Simulation summary

Task: estimate the PBEsol ΔSCF on r2SCAN+rVV10 geometries result for a Mo atom (in C12H11Mo; bonded to H and 9 C, and to 3 Mo of the surface) of reacted Mo(C6H6)2 (split into C12H11Mo (on Mo) and H (on Mo)) on uncovered (110) face of molybdenum (adsorbate coverage of 0.89 per nm²) (remark: its lab check passed, but had no case like this; other products may be lower; less sure for a transition metal in a compound).
Answer: Mo 3d5/2 XPS peak position on a Fermi-referenced binding-energy scale calibrated with one measured line 227.94 eV and ΔBE(Mo 3d5/2) vs. the substrate peak 0.05 eV